First-principles data

| Crystal | Symmetry | System | experimental value | Functional | Remark | Result |
|---|---|---|---|---|---|---|
| Cs2ReCl6 | Fm-3m | - | - | SevenNet-l3i5 (machine-learned potential) | - | longitudinal speed of sound in a polycrystal 1.881 km/s; transverse speed of sound in a polycrystal 0.950 km/s; elastic Debye temperature 98.43 K |
| orthorhombic TiNiSi | - | (001) in-plane biaxial strain of +2% | - | LDA | - | density of states within about 0.4 eV of the Fermi level 0.546 states/eV per atom; energy relative to the unstrained cell 10.87 meV/atom; mean in-plane stress, positive in tension 6.671 GPa |
| AlB5N6 | P3m1 | - | - | GGA-PBE | - | lattice constant a 2.654 Å; lattice constant c 13.21 Å; density 3.403 g/cm³; mean distance to the nearest neighbour 1.582 Å; shortest distance from Al to its first shell of neighbours 1.741 Å; longest distance from Al to its first shell of neighbours 1.909 Å |
| CaI2 | Pnnm | - | CaI2 (P-3m1): density = 3.96 g/cm³ (288 to 298 K) | GGA-PBEsol | - | density 4.092 g/cm³; mean distance to the nearest neighbour 3.088 Å; lattice constant a 7.007 Å; lattice constant b 7.482 Å; lattice constant c 4.550 Å; mean distance from the I site to its 3 nearest neighbours 3.100 Å |
| Ruddlesden-Popper Ba2SnO4 | I4/mmm | -3.6% biaxial strain in the (001) plane, other dimensions held | - | rigid-ion Morse (force field) | - | energy relative to the unstrained cell 38.11 meV/atom; mean in-plane stress, positive in tension -11.54 GPa |
| Li2Mn3NbO8 | Cc | - | - | PBE+U | - | lattice constant a 6.024 Å; lattice constant b 10.28 Å; lattice constant c 9.925 Å; β of the conventional cell 93.80 ° |
| BaCdBiF | P4/nmm | uniaxially strained by -1% along [001] | - | GGA-PBEsol | doubtful: the gap is so narrow that the bands may be crossed or inverted | calculated band gap 0.10 eV |
| La2CoTiO6 | Fm-3m | - | - | GGA-PBEsol | - | lattice constant a 7.690 Å; density 7.019 g/cm³; mean distance to the nearest neighbour 2.082 Å |